- O vacancy near the a-HfO$_2$/monolayer-MoS$_2$ interface, 5.0 Å from interface 2 in a-HfO$_2$, coordinated by 3 Hf: TASK (remark: one site in one model; one charge is only metastable; the defect moves or rebonds away from this site; not converged with the cell's size; a lower structure may be missing; the same calculation in HSE06 missed its lab check) (+2/+1) charge transition level above the VBM of monolayer MoS$_2$ 5.81 eV, (+2/0) charge transition level above the VBM of monolayer MoS$_2$ 4.27 eV
- S vacancy near the a-Al$_2$O$_3$/monolayer-MoS$_2$ interface, 1.5 Å from interface 1 in monolayer MoS$_2$: r2SCAN+rVV10 (remark: one site in one model; a broken-symmetry spin state; the same calculation in HSE06 missed its lab check) (0/-1) charge transition level above the VBM of monolayer MoS$_2$ 1.27 eV
- near-interface hydrogen interstitial in a-SiO$_2$/ML-MoS$_2$, 0.4 Å deep on the ML MoS$_2$ side of interface 1, +1 charge state bonded to 1 O, -1 charge state bonded to 1 S: HSE06+D3(BJ) (remark: one site in one model; a metastable level; this method missed its lab check) (0/-1) charge transition level above the VBM of monolayer MoS$_2$ 1.80 eV, trap depth ε(0/-1) below the monolayer MoS$_2$ CBM 0.32 eV, ε(0/-1) − E$_{VBM}$, a-SiO$_2$ 4.50 eV, E$_{CBM}$(a-SiO$_2$) − ε(0/-1) 2.98 eV